Q: What does r2SCAN+D4 give for InSbTe3 (space group P2/m) (remark: doubtful: it includes the strain energy of another functional's geometry)?
A: The mixing energy relative to In2Te3 and Sb2Te3 in the R-3m structure is -3.288 meV atom⁻¹.